* ZrTeFI [P1]: HSE06+D3 energy relative to the R3m ordering with 40% unlike pairs 11.11 meV/atom
* Ga2AlB2As5 [R3m], R3m order with 20% unlike pairs: SevenNet-0 (machine-learned potential) energy relative to the R3m ordering with 40% unlike pairs 6.293 meV/atom